Computed values

Compound & Space group & Case & Method & Remark & Surface energy [J/m²] \\
\hline
CrRh & Cmmm & (100) surface, 8.6 Å film & mBEEF & doubtful: it includes the strain energy of another functional's geometry & 2.79 \\
Sc4Pt2Ag & R-3m & (10-11) surface, 11.8 Å film & SevenNet-0 (machine-learned potential) & - & 1.06 \\